First-principles data

At the r²SCAN+rVV10 level, Ca2PtO4 in Pbam shows a calculated E_gap of 1.38 eV. According to r²SCAN, Fr₂MnI₂Cl₄ in I4/mmm (remark: doubtful: the gap is so narrow that the bands may be crossed or inverted) has a calculated E_gap of 0.11 eV. According to HSE06, YAgZnAl2 in I4mm (on the lattice of YCuZnAl2) has a calculated E_gap of 0.00 eV. According to PBEsol, Ti2ZnN in P63/mmc (-2.4% uniaxial strain along [1-100]) has a calculated E_gap of 0.00 eV.